* Zr3IrNi3Si5 (R3m): MACE-MPA-0 (machine-learned potential) formation energy -0.46 eV per atom
* CoAu4Mg3 (I4/mmm): SevenNet-l3i5 (machine-learned potential) formation energy -0.37 eV per atom
* La3Pt2N3P2 (I4/mmm): GGA-PBEsol formation energy -1.17 eV per atom
* Sc2PtAl4Ge2 (I4/mmm): r²SCAN formation energy -0.74 eV per atom
* ordered In0.25Ga0.25Al0.5P (R3m): SevenNet-l3i5 (machine-learned potential) formation energy -0.46 eV per atom
* HfTa2N (P4/nmm): HSE formation energy -0.87 eV per atom
* MgCu4P2 (R-3m): r²SCAN formation energy -0.21 eV per atom
* CdSiAsP (I2_12_12_1): HSE (remark: doubtful: it includes the strain energy of another functional's geometry) formation energy -0.23 eV per atom
* GeSi4C2 (R3m): GGA-PBEsol formation energy 0.31 eV per atom
* Ba2Mg2AsSbF2 (P4mm): optB88-vdW (remark: doubtful: it includes the strain energy of another functional's geometry) formation energy -2.26 eV per atom
* TiNbBi (P4/nmm): optB88-vdW formation energy 0.12 eV per atom
* Ba3Ag3AlCd2Ge6 (F222): PET-OMat-S (machine-learned potential) formation energy -0.37 eV per atom